Computed values

Compound & Case & Theory & Remark & Thermochemical threshold energy at 0 K [eV] \\
\hline
the gas-phase dissociative electron attachment e⁻ + SnH(OH)3 → Sn(OH)3 + H⁻ & - & r2SCAN-D4//ωB97X-D3(BJ) & not checked against measurements & 2.18 \\
gas-phase dissociative electron attachment e⁻ + GeCl2(PMe3) → GeCl2⁻ + PMe3 & - & PBE0-D3(BJ)//ωB97X-D3(BJ) & not checked against measurements & -0.23 \\
gas-phase dissociative ionization e⁻ + ZrCpH → ZrCp⁺ + H + 2 e⁻ & - & r2SCAN-D4//ωB97X-D3(BJ) & not checked against measurements & 8.55 \\
gas-phase dissociative ionization e⁻ + ZnEt(NiPr2) → Zn(NiPr2)⁺ + C2H5 + 2 e⁻ & - & r2SCAN-D4//ωB97X-D3(BJ) & not checked against measurements; a ground state's spin is unsure & 9.59 \\
reaction IF7(g) + e⁻ → IF6⁻(g) + F(g) & - & CCSD(T)//ωB97X-D3(BJ) & not checked against measurements & -3.27 \\
electron-attachment-induced cleavage of vapor-phase WF3Cl into neutral WF2Cl and the atomic fluorine anion & - & CCSD(T)//ωB97X-D3(BJ) & not checked against measurements; a ground state's spin is unsure & 1.80 \\
gas-phase ion-pair formation e⁻ + CoMe(CO)2 → Co(CO)2⁺ + CH3⁻ + e⁻ & - & ωB97M-V//ωB97X-D3(BJ) & not checked against measurements & 8.56 \\
reaction FNO(g) + e⁻ → NF⁻(g) + O(g) & - & B2GP-PLYP-D3(BJ)//ωB97X-D3(BJ) & not checked against measurements & 5.46 \\
pyridine-loss channel leading to GeCl2⁻ in gas-phase DEA to GeCl2·py & py: pyridine & PBE0-D3(BJ)//ωB97X-D3(BJ) & not checked against measurements & -0.47 \\
gas-phase electron-impact dissociative ionization MoCl2(CO)3 + e⁻ → CO⁺ + MoCl2(CO)2 + 2e⁻ & - & B2GP-PLYP-D3(BJ)//ωB97X-D3(BJ) & not checked against measurements; a ground state's spin is unsure & 15.12 \\
gas-phase ion-pair formation e⁻ + Ru(EtCp)Me(CO) → Ru(EtCp)(CO)⁺ + CH3⁻ + e⁻ & - & ωB97M-V//ωB97X-D3(BJ) & not checked against measurements & 8.68 \\
gas-phase dissociative electron attachment e⁻ + ZnMe(Me-amd) → Zn(Me-amd)⁻ (rearranged) + CH3 & Me-amd: N,N'-dimethylacetamidinato & r2SCAN-D4//ωB97X-D3(BJ) & not checked against measurements & 1.64 \\
electron-attachment-induced cleavage of vapor-phase SiF2Cl2 into neutral SiF2Cl and the atomic chlorine anion & - & CCSD(T)//ωB97X-D3(BJ) & not checked against measurements & 1.42 \\
process AsS(g) + e⁻ → As(g) + S⁺(g) + 2e⁻ & - & B2GP-PLYP-D3(BJ)//ωB97X-D3(BJ) & not checked against measurements & 14.18 \\
gas-phase dissociative electron attachment e⁻ + TiCl3(OiPr) → TiCl2(OiPr) + Cl⁻ & - & PBE0-D3(BJ)//ωB97X-D3(BJ) & not checked against measurements & 0.45 \\
gas-phase dissociative electron attachment e⁻ + Si(nBu)F3 → Si(nBu)F2 + F⁻ & - & ωB97M-V//ωB97X-D3(BJ) & not checked against measurements & 3.74 \\